DFT results

| crystal | symmetry | functional | mean atomic volume [A^3/atom] |
|---|---|---|---|
| tetragonal Ta2Nb5 | I4/mmm, tetragonal | PBEsol | 17.6 |